Formula & Symmetry & Case & Functional & Remark & Result \\
\hline
amorphous InGaZnO4 with a surface OH density of 6.9 nm⁻² & - & band of the bend of OH bonded to Ga and In (the higher in wavenumber of 2 such; one mode per cell) at the reacting site after the step O-MoO2Cl* + H2O → O-MoO2(OH)* + HCl (earlier: MoO2Cl2 binds at O-H and loses Cl as HCl), 1.2 nm² cell & PBEsol & such values missed their lab check in r2SCAN+rVV10; one small patch, and a learned potential made the glass; the product may have lower forms & harmonic wavenumber 1055 cm-1 \\
initially bare α-Al2O3(0001), then modified (O replaced by 2 F: 0.7 per nm²) & - & recoil ejection of AlF from the surface, kick along the outward normal to the group AlF as a whole, which has 2 Al-O and 1 Al-F bonds to the surface and whose Al lies 1.63 Å below the highest atom, 1.37 nm² cell at 0 K & r2SCAN & - & mean length of its Al-O bonds to the surface (before the kick) 1.72 Å; length of its Al-F bond to the surface (before the kick) 1.85 Å; Al-F bond length within the group (before the kick) 1.65 Å; total Bader charge of the group (before the kick) 1.64 e; Bader charge of the kicked Al (before the kick) 2.49 e; mean Bader charge of the F bonded to it (before the kick) -0.91 e \\
bilayer of GaSe-type GaInS2 (S-In-Ga-S from the bottom) on HfSe2 midway between AbC AccA and AbC BaaB stacking & - & sites lettered from the bottom, anions in capitals, strained to a common lattice & rev-vdW-DF2 & not checked against measurements & electrostatic potential step (vacuum above minus below) 300.8 mV \\
bilayer of α-In2Se3-type Al2Te3 (fourfold side down) midway between AbBcA BcCaB and AbBcA CaAbC stacking & - & sites lettered from the bottom, anions in capitals & optB86b-vdW & not checked against measurements; rough, as the gap is nearly or fully closed & electrostatic potential step (vacuum above minus below) -2104.7 mV \\
activated complex in the gas-phase protolytic reaction between HfCl3F and HCl that yields HfCl4 and HF & - & singlet path & ωB97X-D3(BJ) & - & H-F distance (forming bond) 1.19 Å; H-F Mayer bond order (forming bond) 0.39 \\
rhombohedral lanthanum aluminum oxide & R-3c & Cr replacing Al (Cr_Al), net spin 2 μB at charge +1 and 3 μB at charge 0 & HSE06 & such barriers missed their lab check, and real ones can be far lower & classical capture barrier from the configuration-coordinate curves (electron capture at charge +1) 2.28 eV; Marcus capture barrier (electron capture at charge +1) 2.43 eV; classical capture barrier from the configuration-coordinate curves (hole capture at charge 0) 0.07 eV; Marcus capture barrier (hole capture at charge 0) 0.05 eV \\
gaseous GeCl2(py) & - & name: dichloro(pyridine)germanium & binary-encounter-Bethe (BEB) theory on G0W0 levels//ωB97X-D3(BJ) & not checked against measurements & electron-impact ionization rate coefficient (Maxwellian electrons, kT = 2 eV) 8.2e-16 m³/s; electron-impact ionization rate coefficient (Maxwellian electrons, kT = 3 eV) 6.2e-15 m³/s; electron-impact ionization rate coefficient (Maxwellian electrons, kT = 5 eV) 3.7e-14 m³/s; electron-impact ionization rate coefficient (Maxwellian electrons, kT = 10 eV) 1.8e-13 m³/s \\
α-cristobalite SiO2(101) surface with 4.9 single silanol groups per nm² & - & band of the O-H stretch of weakly hydrogen-bonded OH bonded to Si (the higher in wavenumber of 2 such; one mode per cell) at the reacting site after the step O-SiMe3* + MoO2Cl2 → O-MoO2Cl* + SiMe3Cl (earlier: SiMe3(NMe2) binds at O-H and loses NMe2 as HNMe2), 1.6 nm² cell & rev-vdW-DF2 & the product may have lower forms & mean length of the stretching bonds 0.975 Å \\
tetragonal perovskite lead titanium oxide & - & Er replacing Ti (Er_Ti), with the pure elements as reservoirs & HSE06 & a hybrid suits this metal reservoir poorly; the guest's 4f shell is frozen; not checked against measurements & formation energy with Fermi level in mid gap 0.53 eV; most stable charge with Fermi level in mid gap -1 e; formation energy with Fermi level at valence band top (charge -1) 2.09 eV \\
gaseous MoCp2H & - & name: bis(cyclopentadienyl)hydridomolybdenum & G0W0@ωB97X-D3(BJ)//ωB97X-D3(BJ) & not checked against measurements & binding energy of occupied level 13 (counted from the highest, with levels of like energy grouped) 17.5 eV; binding energy of occupied level 14 (counted from the highest, with levels of like energy grouped) 17.9 eV; binding energy of occupied level 15 (counted from the highest, with levels of like energy grouped) 22.5 eV; binding energy of occupied level 16 (counted from the highest, with levels of like energy grouped) 26.8 eV \\
V_O + 2H defect close to the HfO2/GaN(0001) interface & - & 0.8 Å into the amorphous HfO2 from interface 1, the Ga face, (0001), of GaN against HfO2 & r2SCAN & one site in one model; shallow levels aren't counted; the passivant doesn't stay bonded at the defect; includes a wider rearrangement of the stack & stable charge with the Fermi level at the VBM of GaN 4 e; stable charge with the Fermi level at the CBM of GaN 0.00 e \\
activated complex in the gas-phase protolytic reaction between Ta(CH3)2Cl3 and HCl that yields Ta(CH3)Cl4 and CH4 & - & singlet path & ωB97X-D3(BJ) & - & magnitude of the imaginary frequency 428 cm-1; total Hirshfeld charge on the first reactant's atoms -0.03 e \\
a-GaZnO (Ga:Zn = 2:1) & - & O atom (bonded to 2 Ga and 2 Zn; 3.07 Å from the defect) at an O vacancy (charge +2; the missing O was bonded to 2 Ga and 2 Zn; nearest metals Ga at 2.2 Å, Zn at 2.4 Å, Ga at 2.4 Å, Zn at 2.7 Å and Zn at 2.8 Å) & HSE06 on r2SCAN geometries & such values missed their lab check; a learned potential made the glass & quadrupole coupling C_Q of ¹⁷O -1.88 MHz \\
reaction of Ta(CH3)3(OH)Cl with H2O to form Ta(CH3)3(OH)2 and HCl in the gas phase & - & - & ωB97M-V//ωB97X-D3(BJ) & this method missed its lab check on transition metals' reaction enthalpies & reaction enthalpy at 298 K 17.6 kJ/mol; Gibbs energy of reaction at 100 °C and 1 bar 15.2 kJ/mol; Gibbs energy of reaction at 200 °C and 1 bar 14.6 kJ/mol; Gibbs energy of reaction at 300 °C and 1 bar 13.8 kJ/mol; Gibbs energy of reaction at 400 °C and 1 bar 12.9 kJ/mol \\
amorphous In-Ga-Zn oxide (In:Ga:Zn = 3:1:1) & - & Ga atom (with a share of the trapped electrons; neighbours O at 1.86, 1.90 and 1.92 Å; nearest metal In at 2.66 Å; 1.82 Å from the defect) at an O vacancy (charge 0; the missing O was bonded to 2 In and 1 Ga; nearest metals In at 1.4 Å, Ga at 1.8 Å, In at 2.9 Å, In at 3.3 Å and Zn at 3.5 Å) & r2SCAN ΔSCF & not checked against measurements; a learned potential made the glass; includes a lasting rearrangement of the glass & core-level Ga 2p binding-energy shift (relative to its element's mean in the defect-free film) 0.02 eV \\
GaN(0001), with OH on three in four of the top Ga atoms and H2O on the rest & - & recoil ejection of N from the surface, kick along the outward normal to the N atom, which has 4 N-Ga bonds to the surface and lies 2.95 Å below the highest atom, 1.05 nm² cell at 0 K & r2SCAN & - & mean length of its N-Ga bonds to the surface (before the kick) 1.96 Å; Bader charge of the kicked N (before the kick) -1.59 e; mean Bader charge of the Ga bonded to it (before the kick) 1.66 e \\
iron-doped AlN, rocksalt phase, doping level 8.33% of cation sites & - & stress-free, one quasi-random Al44Fe4N48 cell & PBEsol & not checked against measurements; an electronic state is unsure & lattice constant a 4.051 Å \\
R3m InGaZnO4 with Nb substituted for 6.25% of the In atoms (7.7×10²⁰ cm⁻³) & - & crystal with Ga and Zn in separate layers, periodic array of neutral dopants, at the undoped r2SCAN lattice, site symmetry 3m, no spin-orbit coupling & r2SCAN & not checked against measurements; another form is close in energy, and other methods may prefer it; its carriers are neither clearly free nor bound & dopant scattering potential for electrons (rms matrix element times cell volume, between states 0.60 Å⁻¹ apart and 1.09 eV from the band edge) 53 eV Å³ \\
a-InZnO (In:Zn = 1:2) & - & Zn atom (bonded to 4 O; 3.38 Å from the defect) at an O vacancy holding one H (charge -1; as H on metal; the missing O was bonded to 5 Zn; nearest metals Zn at 1.8 Å, Zn at 1.9 Å, Zn at 2.1 Å, Zn at 2.2 Å and Zn at 2.3 Å) & r2SCAN & not checked against measurements; a learned potential made the glass; it may ionize in a larger cell; metals trap two of the electrons, and in HSE06 such forms are almost never as stable as charge +1; without the cell's charged background, about 0.2 eV higher per unit of positive charge; with the core hole its sign may differ & initial-state Zn 1s binding-energy shift (relative to its element's mean in the defect-free film) -0.21 eV; initial-state Zn 1s binding-energy shift (relative to the same atom without the defect) -0.01 eV \\
polar Pca2₁ phase of HfO2 with 6.25 cat.% Gd and compensating vacancies on 1.56% of O sites & - & clamped to the polar phase's (001) plane at -3% biaxial strain, in its own lowest orientation, one quasi-random Hf30Gd2O63 cell & r2SCAN & not checked against measurements; 4f levels left out & calculated band gap (counting any defect levels) 3.94 eV \\
zinc-blende gallium(III) arsenide & F-43m & Se-vacancy pair (Se_As–V_Ga), charge 0, spin 1, about Cs symmetry, nucleus: Ga with 4 As at 2.44 to 2.47 Å, 2.44 Å from the atom with the most spin, mean of 2 alike & DD-PBE0 on HSE06 geometries & the ground state is unsure & net spin on the atom (in its Voronoi cell) 0.014 electrons \\
a single Bi adatom on bare InP(110) & - & - & transition-state theory on rev-vdW-DF2 with r2SCAN+rVV10's prefactor & the same calculation in r2SCAN+rVV10 missed its lab check on barriers & rate per path of hopping in the easiest direction (25 °C) 5.4e+07 s⁻¹; rate per path of hopping in the easiest direction (100 °C) 4.2e+08 s⁻¹; rate per path of hopping in the easiest direction (250 °C) 4.4e+09 s⁻¹; rate per path of hopping in the easiest direction (400 °C) 1.6e+10 s⁻¹ \\
a shorted capacitor of wurtzite Al0.67Sc0.33N (0001) between Mo(110) electrodes & - & 8 cation planes thick, ordered alloy with zigzag chains of the rarer cation, bcc Mo strained to fit the film, abrupt single-domain model, with 1/3 N added for each outermost cation at its top interface, polarized toward the top interface & r2SCAN+rVV10 & not checked against measurements & shift of the top interface's electron barrier from the stoichiometric interface's 0.15 eV \\
zirconium (Zr) & P63/mmc & Co on Zr's site at the I2 stacking fault on (0001) & r2SCAN & - & distance from Co to its nearest atom (on the site nearest the fault plane) 3.111 Å; distance from Co to its nearest atom (far from the fault) 2.803 Å; relaxation volume (far from the fault) -11.5 Å³ \\
dissociation of adsorbed SiH2Cl2 into adsorbed SiHCl2 and H on the Cl-covered, Si-terminated NbSi2(10-12) surface (9.1 Cl nm⁻²) & - & 1.53 nm² cell & harmonic transition-state theory on r2SCAN+rVV10//rev-vdW-DF2 & the same calculation in rev-vdW-DF2 missed its lab check on clean surfaces' barriers; the surface itself rearranges; the layer rearranges into a lower form than its reference; an adsorbed state may be short-lived; it may split as it lands; the layer has a lower arrangement that the search missed; counts from the reactant's rearranged layer; the top may be too high, as its layer is in a higher form than the reactant's; the search may have missed a lower arrangement of the layer; may include a further rebuilding of the surface; the barrier may be far too high, as the top wasn't joined to the reactant; no saddle, as the path falls straight to the products & log10 of the forward rate constant in s⁻¹ (200 °C) -5.8; log10 of the forward rate constant in s⁻¹ (300 °C) -3.0; log10 of the forward rate constant in s⁻¹ (400 °C) -1.0 \\
hydroxylated monoclinic HfO2(-111), with 2.3 terminal OH and 2.3 bridging OH per nm² & - & surface O atom (bonded to 2 Hf, and to Hf of the adsorbate; 0.7 Å below the adsorbate-free surface's top heavy atom) beside the adsorbed product of the step O-H* + O-Hf(OtBu)3* → (O)2Hf(OtBu)2* + tBuOH (earlier: Hf(OtBu)4 binds at O-H and loses OtBu as tBuOH), coverage 0.76 per nm² & r2SCAN ΔSCF on r2SCAN+rVV10 geometries & its lab check passed, but had no case like this; the product may have lower forms & core-level O 1s binding energy (from the vacuum level of the adsorbate-free surface, calibrated to one measured line) 535.13 eV; core-level O 1s binding-energy shift (relative to the substrate's own line) -0.07 eV; initial-state part of the O 1s shift (relative to the substrate's own line) -0.16 eV; final-state (screening) part of the O 1s shift (relative to the substrate's own line) 0.09 eV \\
wurtzite aluminum nitride & P63mc & Mg-vacancy pair (Mg_Al–V_N), charge +1, spin 1/2, about Cs symmetry, nucleus: Al with 4 N at 1.87 to 1.92 Å, 2.98 Å from the atom with the most spin, mean of 2 alike & PBEsol on HSE06 geometries & - & quadrupole coupling eQVzz/h of ²⁷Al -2.98 MHz; net spin on the atom (in its Voronoi cell) 0.003 electrons \\
otherwise bare Ge(001)-(2×1) & - & reaction SnH2* → Sn* + H2(g) (elimination from an adsorbed fragment; the group's H leaves with one of its own H atoms) bridging the two atoms of one dimer (Ge and Ge), 2.56 nm² cell & RPBE//r2SCAN+rVV10 & not checked against measurements; the surface rearranged as it relaxed & reaction energy (to the separated products) -0.35 eV; reaction energy (to the adsorbed products, before desorption) -0.31 eV; desorption energy of the gaseous product -0.05 eV \\
a-GaZnO (Ga:Zn = 5:1) & - & O atom (bonded to 2 Ga and 2 Zn; 3.56 Å from the defect) at interstitial H (charge +1; as a hydroxyl; nearest metals Ga at 2.4 Å, Zn at 2.6 Å, Ga at 2.6 Å, Zn at 3.1 Å and Ga at 3.1 Å) & LAK on r2SCAN geometries & such values missed their lab check; a learned potential made the glass; includes a lasting rearrangement of the glass; the sign means little, as η is near 1 & quadrupole coupling C_Q of ¹⁷O 3.04 MHz \\
near-interfacial V_O defect with one H atom added, a-ZrO2 on a-SiO2 & - & 0.3 Å into the amorphous ZrO2 from interface 1 & HSE06 & one site in one model; shallow levels aren't counted; the passivant doesn't stay bonded at the defect; includes a wider rearrangement of the stack; its depth differs with its charge & stable charge with the Fermi level at the VBM of amorphous ZrO2 3 e; stable charge with the Fermi level at the CBM of amorphous ZrO2 -1 e \\
a-InZnO (In:Zn = 2:1) & - & O atom (neighbours Zn at 2.05 Å (which has 4 O), In at 2.09 Å (5 O), In at 2.22 Å (6 O), In at 2.22 Å (6 O); 3.5 Å from the defect) at an O vacancy holding one H (charge -1; as H on metal; the missing O was bonded to 2 In and 1 Zn; nearest metals In at 1.4 Å, In at 2.0 Å, Zn at 3.1 Å, Zn at 3.2 Å and In at 3.7 Å) & r2SCAN & not checked against measurements; a learned potential made the glass; metals trap two of the electrons, and in HSE06 such forms are almost never as stable as charge +1; includes a lasting rearrangement of the glass; without the cell's charged background, about 0.2 eV higher per unit of positive charge; with the core hole its sign may differ & initial-state O 1s binding-energy shift (relative to its element's mean in the defect-free film) 0.08 eV; initial-state O 1s binding-energy shift (relative to the same atom without the defect) 0.60 eV \\
the gas-phase protolysis SiCl2(OH)2 + H2O → SiCl(OH)3 + HCl & - & - & CCSD(T)//ωB97X-D3(BJ) & the same calculation in ωB97M-V missed its lab check on activation energies; part of the path wasn't followed, so the barrier may be higher & activation enthalpy at 298 K (from separated reactants, singlet path) 53.5 kJ/mol \\